Simulation summary

We ran rev-vdW-DF2 on the point defect Ge$_{Al}$ in tetragonal AlCu$_2$Ni (I4/mmm) (doped with 20% germanium) and found that its electronic DOS in a window of about ±0.4 eV centered on the Fermi energy is 0.415 states/eV per atom.

When a 2D sheet of InCl$_3$ is calculated with HSE03, the E$_{vac}$ − E$_{CBM}$ is 3.88 eV.

We ran HISS on the (100) surface of InGaSSe (P2/m) (18.9 Å film) (remark: doubtful: it includes the strain energy of another functional's geometry) and found that its surface energy γ is 0.50 J m⁻².

When the point defect Cu$_{Pd}$ in rhombohedral AgPdMgSr (R3m) (1/8 substitution) is calculated with r²SCAN, the substitution energy E$_{sub}$ is 1.22 eV.

When orthorhombic HgCdMgS$_3$ (Imm2) is calculated with r²SCAN, the formation enthalpy is -0.90 eV per atom.

We ran r²SCAN on Mn substituting for Co in Co3CuS8 (R-3) (1 in 6) and found that its electronic DOS in a window of about ±0.4 eV centered on the Fermi energy is 0.366 states/eV per atom, its spin polarization P close to the Fermi level is 45.38 %, its M$_{tot}$ per cell is 4.288 Bohr magnetons and its max. atomic spin moment m$_s$ is 1.012 Bohr magnetons.

When the point defect In$_{Sb}$ (site 2 of 3) in triclinic GeSb$_3$Se$_6$ (P1) (1/9 substitution) is calculated with HSEsol (remark: doubtful: the cells may differ in a second way, such as a distortion that only some of them made, so their differences needn't come from the stated change), the electronic DOS in a window of about ±0.4 eV centered on the Fermi energy is 0.176 states/eV per atom.

We ran HSE06 on the point defect Ag$_{Ni}$ (next to 6 Au, 2 In and 3 Ni) in trigonal In$_2$AuNi$_2$ (P3m1) (1/12 substitution) and found that its electronic DOS in a window of about ±0.4 eV centered on the Fermi energy is 0.374 states/eV per atom.

We ran rVV10 on the neutral point defect S$_{Se}$ (site 4 of 7) in trigonal Pt$_2$Ti$_2$SSe$_7$ (P3m1) (36-atom simulation cell, with respect to the elemental phases) and found that its formation energy is -0.21 eV.

When the point defect Ir$_{Ni}$ in L12 Ni$_3$Pt (1/24 substitution) is calculated with PBEsol (remark: doubtful: two programs disagree under PBEsol), the M$_{tot}$ per cell is 17.46 Bohr magnetons.

When rhombohedral TlRbS$_2$O$_8$ (R32) is calculated with DD-RSH-CAM (remark: doubtful), the calculated largest spacing between adjacent energy levels near the Fermi level is 6.314 eV.

We ran PBEsol on orthorhombic Ni$_3$CoSi$_4$ (Pmc2$_1$) and found that its electronic DOS in a window of about ±0.4 eV centered on the Fermi energy is 0.285 states/eV per atom.

When a (001)-oriented surface of monoclinic SnBa$_2$Te$_3$ (C2/c) (18.1-Å-thick slab) is calculated with WC (remark: doubtful: it includes the strain energy of another functional's geometry), the surface energy γ is 0.40 J m⁻².

When Cr3Si-type AlNb$_3$ is calculated with LDA, the V/N is 16.6 Å^3/atom.

We ran vdW-DF-C09 on a 2D sheet of In$_2$SeS and found that its effective mass of electrons is 0.21 m_0.

When a (001)-oriented surface of cubic PtSrGe (P2$_1$3) (13.2-Å-thick slab) is calculated with r²SCAN+D3(BJ)+SOC, the surface energy γ is 1.32 J m⁻².

We ran r²SCAN on the point defect N$_{O}$ (3-fold site) in monoclinic InSr$_2$SbO$_6$ (C2/m) (1/18 substitution) and found that its substitution energy E$_{sub}$ is 5.13 eV.

When a neutral W vacancy (site 1 of 2) in TaWMoP3 (Pmm2) (48-atom cell) is calculated with r²SCAN, the electronic DOS in a window of about ±0.4 eV centered on the Fermi energy is 0.332 states/eV per atom.

We ran r²SCAN on a (001)-oriented film of NiAgO$_2$ (around 7 Å in thickness, indices relative to the ordered structure's axes) and found that its E$_{vac}$ − E$_{CBM}$ is 5.11 eV.

We ran PBEsol on a (001)-oriented film of LaCa$_4$Se$_5$ (around 15 Å thick, {100} surface in the parent cubic setting, substitutional Mg on the outermost Ca sites) and found that its electronic DOS in a window of about ±0.2 eV centered on the Fermi energy is 0.217 states/eV per atom.

When triclinic Pt$_6$Cs$_{12}$CP$_{11}$ (P1) is calculated with r²SCAN, the lattice parameter along the a axis is 9.335 Å, the length of lattice vector b is 10.27 Å and the unit cell dimension c is 10.33 Å.

When the neutral point defect Zn$_{Cd}$ (site 2 of 4) in monoclinic ZnHgCd$_4$Te$_6$ (Cm) (36-atom simulation cell, with respect to the elemental phases) is calculated with PET-OMat-S+D3(BJ) (machine-learned potential), the formation energy is 0.01 eV.

We ran r²SCAN+SOC on trigonal Al$_8$Sc$_3$La (P3m1) and found that its electronic DOS in a window of about ±0.4 eV centered on the Fermi energy is 0.538 states/eV per atom.

When Ga10AlInSb8As4 (P1) is calculated with PET-OMat-S (machine-learned potential), the bulk modulus B is 47 GPa.

When a 2D sheet of monoclinic Ga$_5$InSe$_2$S$_4$ (Cm) (2 monolayers) is calculated with HSE06+D3 (remark: doubtful), the IP is 6.49 eV.

When the point defect Hg$_{Zn}$ (site 3 of 3) in monoclinic Zn$_3$Cd$_2$MgTe$_6$ (Pm) (1/12 substitution) is calculated with HSE06, the substitution energy E$_{sub}$ is 0.59 eV.

We ran WC on trigonal Pt$_4$Rh$_7$Ru (P-3m1) and found that its electronic DOS in a window of about ±0.4 eV centered on the Fermi energy is 1.452 states/eV per atom.

When the (010) surface of Pb5STe4 (C2/m) (9.0 Å film) is calculated with PBEsol, the E$_{vac}$ − E$_{CBM}$ is 3.88 eV.

We ran LDA on the neutral point defect Ge$_{Sn}$ (4-fold site) in monoclinic Sn$_3$Ge$_2$SiN$_8$ (Cm) (28-atom simulation cell, with respect to the elemental phases) (remark: doubtful: it includes the strain energy of another functional's geometry) and found that its formation energy is -0.13 eV.

We ran r²SCAN+D3(BJ) on monoclinic MoV$_2$WSe$_8$ (Cm) (remark: doubtful: it includes the strain energy of another functional's geometry) and found that its ΔE$_{mix}$ vs. Cm WV$_3$Se$_8$ and Cm WMo$_3$Se$_8$ is 15.61 meV per atom.

We ran r²SCAN on a neutral Pd-on-Zr antisite in Zr2PdSi2 (P4/mbm) (40-atom cell) (remark: doubtful: the average over energy may be far from the value at the Fermi level itself, and can even change the other way) and found that its electronic DOS in a window of about ±0.4 eV centered on the Fermi energy is 0.404 states/eV per atom.

We ran r²SCAN on orthorhombic Sn$_3$In$_3$Ag$_2$ (C222) and found that its V/N is 24.1 Å^3/atom.